DFT results

When interstitial Ni in Ag2HgSiSe4 in I-42m is calculated with the study of a defect (r2SCAN+rVV10, against HSE06's band edges), the defect formation energy E$_f$ (E$_F$ at midgap, most favorable chemical potentials) is 1.31 eV and the interstitial formation energy at mid-gap (elemental reference) is 0.88 eV.
We ran the study of adsorption in HSE06+D4 (starting from r2SCAN's structures) on the (10$\bar{1}$1) surface of ε-TaN in P$\bar{6}$2m and found that its adsorption energy ΔE_H calculated with HSE06+D4 is -1.12 eV.
When CrB-type WB is calculated with DFT-r2SCAN, the Wulff-shape surface energy Σγ_hkl A$_{hkl}$/ΣA_hkl is 2.431 J m⁻², the percentage of total facet area from the dominant form in the equilibrium morphology is 65 %, the particle flatness (Wulff model) is 1.06, the Wulff shape elongation is 1.05, the sphericity (Wulff construction) is 0.90 and the formation energy of a 5 nm nanoparticle is -0.155 eV/atom.
When weberite-type Ag2NiCrF7 in Imma is calculated with r2SCAN+U, the theoretical band gap is 1.9 eV.
When Pd$_3$Te$_4$ in C2/m (element: Te) is calculated with r2SCAN, initial state alone, the average Te 3d5/2 binding energy in the initial-state approximation is 572.81 eV and the site-to-site spread (max − min) of Te 3d5/2 binding energies in the initial-state approximation is 0.08 eV.
When the F$_{\mathrm{i}}$ defect in AlRuO$_4$ in P2$_1$/c is calculated with DFT-r2SCAN (remark: with one O atom pushed out of its site), the change in cell volume induced by one extra fluorine atom is 9.1 Å^3.
We ran DFT-PBEsol on the (11$\bar{2}$2) surface of Zr$_3$Ti$_2$Si$_3$ in P6$_3$/mcm and found that its work function φ is 3.8 eV.
We ran a hydrogen-like model (on r2SCAN+rVV10's band mass) on Zn on Ga's site in CuGa3As2Te2 in P-4m2 (remark: a hydrogen-like estimate) and found that its acceptor level above the VBM is 0.04 eV and its energy separation between the deepest defect level and the nearest band edge is 0.04 eV.
We ran DFT-r2SCAN on the (101) surface of LiRu2O6 in P42/mnm and found that its work function φ is 6.6 eV.
We ran r2SCAN+rVV10 on orthorhombic PrVO$_3$ and found that its elastic shear modulus is 75 GPa and its Young's modulus is 198 GPa.
We ran DFT-r2SCAN on ScNiIn in P$\bar{6}$2m and found that its density is 6.86 g/cc, its energy above the convex hull of competing phases is 14 meV per atom, its cohesive energy E$_c$ is 4.21 eV/atom and its density of states at the Fermi energy is 0.84 per eV per atom.
We ran DFT-r2SCAN on the (10$\bar{1}$0) surface of Cs$_2$SnGe$_3$O$_9$ in P6$_3$/m (remark: may be polar) and found that its surface energy is 1.3 J m⁻².
We ran DFT-r2SCAN on Li2CaPt3 in P6/mmm and found that its compression modulus is 105 GPa.
When the (111) surface of FeNi$_7$ in Fm$\bar{3}$m is calculated with DFT-r2SCAN, the surface energy is 2.2 J m⁻².
When Ti$_5$Rh$_6$Al in Immm is calculated with DFT (LDA), the density is 8.83 g/cc, the energy above the convex hull of competing phases is 6 meV per atom and the density of states at the Fermi energy is 0.88 per eV per atom.
When CaPdCu in Pnma is calculated with DFT-r2SCAN, the V/N is 19 Å3/atom.